Q: What does r2SCAN+rVV10 give for acetic acid adsorbed on amorphous SiO2 with 4.1 F per nm² (molecularly adsorbed at 0.69 per nm²) (remark: not checked against measurements; one small patch, and a learned potential made the glass; the surface is metastable, as it has a lower form)?
A: The energy of adsorption, negative when adsorption is favorable is -0.67 eV.